- gas-phase dissociative ionization e⁻ + CoCp(PMe3) → Co(PMe3)⁺ + Cp + 2 e⁻: ωB97M-V//ωB97X-D3(BJ) (remark: not checked against measurements) thermochemical onset at 0 K 9.08 eV
- gas-phase dissociative ionization e⁻ + Mo(vtms)(CO)4 → Mo(vtms)(CO)3⁺ + CO + 2 e⁻, vtms: vinyltrimethylsilane: ωB97M-V//ωB97X-D3(BJ) (remark: not checked against measurements; far from the other functionals; a structure keeps a stray imaginary mode) thermochemical onset at 0 K 8.01 eV
- dissociative electron ionisation of isolated Mn(SiH3)(CO)5 (products: Mn(SiH3)(CO)4, CO⁺, 2 e⁻): r2SCAN-D4//ωB97X-D3(BJ) (remark: not checked against measurements) thermochemical onset at 0 K 15.93 eV
- the gas-phase dissociative ionization e⁻ + TiCl3(NMe2) → TiCl3 + NMe2⁺ (rearranged) + 2 e⁻: ωB97M-V//ωB97X-D3(BJ) (remark: not checked against measurements; unsure, as CCSD(T) disagrees) thermochemical onset at 0 K 8.65 eV
- the gas-phase dissociative ionization e⁻ + Co(CO)3(NO) → Co(CO)2(NO) + CO⁺ + 2 e⁻: CCSD(T)//ωB97X-D3(BJ) (remark: not checked against measurements; some of this molecule's thresholds have a large triples correction) thermochemical onset at 0 K 15.75 eV
- gas-phase dissociative ionization e⁻ + Y(iPr)Cl2 → Y(iPr)Cl + Cl⁺ + 2 e⁻: PBE0-D3(BJ)//ωB97X-D3(BJ) (remark: not checked against measurements) thermochemical onset at 0 K 18.27 eV
- the gas-phase dissociative electron attachment e⁻ + Mg(NEtMe)2 → Mg(NEtMe) + NEtMe⁻: PBE0-D3(BJ)//ωB97X-D3(BJ) (remark: not checked against measurements) thermochemical onset at 0 K 2.29 eV
- gas-phase ion-pair formation e⁻ + Fe(cod) → Fe⁻ + cod⁺ + e⁻, cod: 1,5-cyclooctadiene: ωB97M-V//ωB97X-D3(BJ) (remark: not checked against measurements; spin-contaminated) thermochemical onset at 0 K 9.08 eV
- gas-phase ion-pair formation e⁻ + ScCl2(OSiMe3) → ScCl2⁺ + OSiMe3⁻ + e⁻: r2SCAN-D4//ωB97X-D3(BJ) (remark: not checked against measurements) thermochemical onset at 0 K 9.92 eV
- gas-phase ion-pair formation e⁻ + IrCp(vtms) → IrCp⁻ + SiMe3(vinyl)⁺ + e⁻, vtms: vinyltrimethylsilane: ωB97M-V//ωB97X-D3(BJ) (remark: not checked against measurements) thermochemical onset at 0 K 11.39 eV
- gas-phase dissociative ionization e⁻ + LaPhCl2 → LaPhCl + Cl⁺ + 2 e⁻: PBE0-D3(BJ)//ωB97X-D3(BJ) (remark: not checked against measurements) thermochemical onset at 0 K 18.25 eV
- gas-phase dissociative electron attachment e⁻ + Mg(EtCp)(NH2) → Mg(EtCp) + NH2⁻: B2GP-PLYP-D3(BJ)//ωB97X-D3(BJ) (remark: not checked against measurements) thermochemical onset at 0 K 2.90 eV
- gas-phase dissociative electron attachment e⁻ + SnCl3(OEt) → SnCl3 + OEt⁻: CCSD(T)//ωB97X-D3(BJ) (remark: not checked against measurements) thermochemical onset at 0 K 1.59 eV
- gas-phase ion-pair formation e⁻ + BMe2(acac) → BMe(acac)⁺ + CH3⁻ + e⁻, acac: acetylacetonato: r2SCAN-D4//ωB97X-D3(BJ) (remark: not checked against measurements) thermochemical onset at 0 K 8.02 eV
- reaction Ge(GeH3)Cl3(g) + e⁻ → GeCl3⁻(g) + GeH3(g): CCSD(T)//ωB97X-D3(BJ) (remark: not checked against measurements) thermochemical onset at 0 K -0.89 eV
- the gas-phase dissociative electron attachment e⁻ + Hf(NMe2)3(OAc) → Hf(NMe2)3 + OAc⁻: PBE0-D3(BJ)//ωB97X-D3(BJ) (remark: not checked against measurements) thermochemical onset at 0 K 2.59 eV
- electron-impact ion-pair formation from gas-phase Fe(CO)(NO)2 producing Fe(NO)2⁻ and CO⁺: ωB97M-V//ωB97X-D3(BJ) (remark: not checked against measurements; spin-contaminated) thermochemical onset at 0 K 13.31 eV
- gas-phase dissociative ionization e⁻ + Co(NMe2)2 → Co(NMe2) + NMe2⁺ (rearranged) + 2 e⁻: B2GP-PLYP-D3(BJ)//ωB97X-D3(BJ) (remark: not checked against measurements; a ground state's spin is unsure) thermochemical onset at 0 K 8.91 eV
- gas-phase electron-impact dissociative ionization MgH(NiPr2) + e⁻ → Mg(NiPr2)⁺ (rearranged) + H + 2e⁻: ωB97M-V//ωB97X-D3(BJ) (remark: not checked against measurements) thermochemical onset at 0 K 9.49 eV
- the gas-phase dissociative electron attachment e⁻ + WCl4(OiPr)2 → WCl3(OiPr)2⁻ + Cl: r2SCAN-D4//ωB97X-D3(BJ) (remark: not checked against measurements) thermochemical onset at 0 K 0.92 eV
- F⁻ + TaF3(OH)⁺ ion-pair channel of gas-phase TaF4(OH) under electron impact: CCSD(T)//ωB97X-D3(BJ) (remark: not checked against measurements) thermochemical onset at 0 K 9.68 eV
- the gas-phase dissociative ionization e⁻ + W(CO)5(NMe3) → W(CO)5 + NMe3⁺ + 2 e⁻: PBE0-D3(BJ)//ωB97X-D3(BJ) (remark: not checked against measurements) thermochemical onset at 0 K 9.09 eV
- gas-phase dissociative ionization e⁻ + PdCp(allyl) → PdCp + allyl⁺ + 2 e⁻: CCSD(T)//ωB97X-D3(BJ) (remark: not checked against measurements; a structure keeps a stray imaginary mode) thermochemical onset at 0 K 11.40 eV
- gas-phase dissociative ionization e⁻ + MoCl4(thf)2 → MoCl4(thf)⁺ + THF + 2 e⁻, thf: tetrahydrofuran: r2SCAN-D4//ωB97X-D3(BJ) (remark: not checked against measurements) thermochemical onset at 0 K 8.42 eV